{"compound": "Zr4H3F", "space_group": "I-42m, no. 121", "method": "DFT-PBEsol", "remark": "doubtful: the cell and its end members may not have kept one structure", "E_mix (ref. ZrH and ZrF, both P42/mmc) [meV atom⁻¹]": -14.08}